Computed values

## tetragonal HfO₂
r2SCAN results
remark: doubtful: it includes the strain energy of another functional's geometry
energy per atom referenced to the P21/c structure: 48.95 meV/atom